Computed values

Compound	System	Functional	Remark	C-H bond distance [angstrom]	C-N bond distance [angstrom]	C-C bond distance [angstrom]	Δz above the uppermost heavy atom of the adsorbate-free surface [angstrom]
α-cristobalite SiO2 (101) with silanol number α_OH = 4.9 nm⁻² (single silanols)	C atom (in C4H12NOSi; bonded to 2 H, N and C; one of 2 alike) of the adsorbed product of the step O-SiH2(NEt2)* + N2O → O-SiH(NEt2)(OH)* + N2 (earlier: SiH2(NEt2)2 binds at O-H and loses NEt2 as HNEt2), at a coverage of 0.61/nm²	r2SCAN+rVV10	the product may have lower forms	1.09	1.48	1.52	1.7